DFT results

Formula	Space group	System	Theory	Uniaxial normal stress (compression negative) [GPa]
Ba2BiTaO6	C2/m	-4.5% uniaxial strain along [010], other dimensions held	PBEsol	-10.67
IrSn4	Ccce	-2% uniaxial strain along [001]	r2SCAN	-2.332
TiCo	Pm-3m	-3.6% uniaxial strain along [111], other dimensions held	BEEF-vdW	-10.25
ordered SnW₀.₅Mo₀.₅S₄	P3m1	-1% uniaxial deformation along [11̄00]	r2SCAN+D3(BJ)	-2.165
Pb2CdSnTe4	R3m	-1.5% uniaxial strain along [0001]	HSE06	-0.617
PtIn₂GeO₆	R3	+1.2% uniaxial deformation along [0001]	MACE-MPA-0 (machine-learned potential)	1.815
MgSn₂As₂	Cmc2₁	+2% uniaxial deformation along [100]	PBEsol	0.992
HfO₂	Pbcn	+1.5% strain along [001], no Poisson relaxation	r2SCAN	4.911
HfWMn₄	F4̄3m	+4.5% strain along [111], no Poisson relaxation	r2SCAN	15.14
CoNiAgCu	Pmm2	+1% uniaxial deformation along [001]	PBEsol	1.603
Ca₂Ir₄InGe₃	P4̄m2	-3.6% strain along [001], no Poisson relaxation	r2SCAN	-8.151
In₂Cu₃SnSb₃	Cm	-1.5% uniaxial deformation along [010]	PBEsol	-0.328